lead zirconate (space group I4/mcm, No. 140) by GLLB-SC -> mean electron effective mass 0.37 electron masses
ScTaO4 (space group P21/c) by GGA-PBE -> mean electron effective mass 1.40 electron masses
cristobalite-type boron phosphate (space group I4̄, No. 82) by r²SCAN -> mean electron effective mass 0.56 electron masses
PZT 50/50 (space group Pmm2, No. 25) by PBE+U -> mean electron effective mass 0.33 electron masses
HfO₆Pb₂Zr (space group P4mm, No. 99), (100) in-plane biaxial strain of +2% by mBJ -> mean electron effective mass 0.39 electron masses
BaAuTeF (space group P4/nmm) by GGA-PBE -> mean electron effective mass 0.35 electron masses
aluminum niobate (space group P4̄m2, No. 115) by r²SCAN (remark: doubtful) -> mean electron effective mass 0.76 electron masses
N₂OTi₂ (space group Cmc2₁, No. 36), uniaxial strain ∥ [100]: +2%, transverse dimensions constant by LDA+U (remark: doubtful: the k-points may have missed a band edge, or a crossing of bands) -> mean electron effective mass 0.93 electron masses
chalcopyrite silver aluminum telluride, +2.25% biaxial strain parallel to (001), zero out-of-plane strain by SCAN -> mean electron effective mass 0.11 electron masses
W3MoS4Se4 (space group Pm) by PBE+D3(BJ) (remark: doubtful) -> mean electron effective mass 0.63 electron masses
ordered Na₀.₅Li₂.₅P (space group P3m1, No. 156) by AM05 -> mean electron effective mass 0.35 electron masses
Cd₅SSe₅Zn (space group Cm, No. 8), ε_[010] = +2.4%, uniaxial by GGA-PBE -> mean electron effective mass 0.06 electron masses